{"formula": "TiRuPtAl (110) surface", "sg": "P4mm", "case": "4.4 Å slab", "xc": "DFT (PBEsol)", "D(E) averaged from about 0.2 eV below to about 0.2 eV above EF [states/eV per atom]": 0.685}
{"formula": "NbIr (001) surface", "sg": "Pmma", "case": "4.8 Å slab", "xc": "HSE06 hybrid DFT", "remark": "doubtful: it includes the strain energy of another functional's geometry", "surface energy [J/m²]": 2.16}
{"formula": "alpha-potassium tetrabromozincate", "sg": "P2₁/m", "case": "copper-on-zinc substitution (CuZn), 25% Cu doping", "xc": "HSE06 hybrid DFT", "calculated largest gap near EF [eV]": 2.972, "calculated occupied-unoccupied gap [eV]": 1.948, "M_tot per cell [Bohr magnetons]": 1, "maximum site-projected spin moment [Bohr magnetons]": 0.620}
{"formula": "Fe₂Co₃Ge (101̄0) surface", "sg": "P3̄m1", "case": "3.4 Å slab", "xc": "HSE06 hybrid DFT", "remark": "doubtful: the cells may be in different spin or electronic states, so their differences needn't come from the stated change", "D(E) averaged from about 0.2 eV below to about 0.2 eV above EF [states/eV per atom]": 0.195, "spin polarization near the Fermi level [%]": 14.49, "maximum site-projected spin moment [Bohr magnetons]": 3.367}
{"formula": "MoCr₂", "sg": "P6₃/mmc", "xc": "r2SCAN meta-GGA", "cell parameter a [Å]": 4.782, "c lattice constant [Å]": 7.845, "ρ_calc [g/cm³]": 8.549, "mean nearest-neighbour distance [Å]": 2.485, "shortest interatomic distance [Å]": 2.347}
{"formula": "ZrBrCl", "sg": "P2₁/m", "case": "two-dimensional (2D) nanosheet, 1-layer slab", "xc": "r2SCAN+D3(BJ)", "direction-averaged hole mass mh (harmonic mean) [m₀]": 0.991}
{"formula": "RuCoPbO₆ (112̄0) surface", "sg": "P312", "case": "10.1 Å slab", "xc": "DFT (PBEsol)", "surface energy [J/m²]": 0.85}
{"formula": "Y₃FeAg", "sg": "P2₁/m", "xc": "DFT (PBEsol)", "remark": "without LO-TO splitting", "highest-frequency Γ mode without LO–TO splitting [cm-1]": 313}
{"formula": "K2NiO2", "case": "(110) film, about 11 Å thick, with Fe for the outermost Ni", "xc": "HSE06 hybrid DFT", "net magnetization [μ_B/atom]": 0.60}
{"formula": "CsClF (110) surface", "sg": "I4/mmm", "case": "9.0 Å slab", "xc": "DFT (PBEsol)", "conduction band minimum below the vacuum level [eV]": 2.90}
{"formula": "MgIn₂P₂ (101̄0) surface", "sg": "P6₃/mmc", "case": "10.2 Å slab", "xc": "MACE-MPA-0 (machine-learned potential)", "surface energy [J/m²]": 0.79}
{"formula": "YPt₂Cu", "sg": "P4/mmm", "case": "nickel-on-platinum substitution (NiPt), 1/16 substitution", "xc": "HSE06 hybrid DFT", "substitution energy [eV]": 1.49}
{"formula": "V₂CdBr₆", "sg": "C2/m", "case": "two-dimensional (2D) nanosheet, N = 2 layers", "xc": "HSE06+D3", "remark": "not the ground state", "maximum site-projected spin moment [Bohr magnetons]": 2.689}
{"formula": "BaPtPdIn₂ (100) surface", "sg": "P4/nmm", "case": "7.1 Å slab", "xc": "r2SCAN meta-GGA", "remark": "doubtful: the cells may differ in a second way, such as a distortion that only some of them made, so their differences needn't come from the stated change", "D(E) averaged from about 0.2 eV below to about 0.2 eV above EF [states/eV per atom]": 0.420}
{"formula": "Na2MnSnSe4", "sg": "P-4", "case": "neutral Na-on-Mn antisite, 32-atom cell", "xc": "DFT (PBEsol)", "calculated largest gap near EF [eV]": 0.263, "calculated occupied-unoccupied gap [eV]": 0.249}
{"formula": "Ca₂BiAs (110) surface", "sg": "P4/mmm", "case": "5.0 Å slab", "xc": "HSEsol", "remark": "doubtful", "D(E) averaged from about 0.2 eV below to about 0.2 eV above EF [states/eV per atom]": 0.253}